DFT results

DFT (r2SCAN) predicts that Ru2CaBaO6 (Pmn21) (remark: doubtful: it includes the strain energy of another functional's geometry) has an alloy formation enthalpy from the Pnma parent compounds CaRuO3 and BaRuO3 of 77.18 meV atom⁻¹.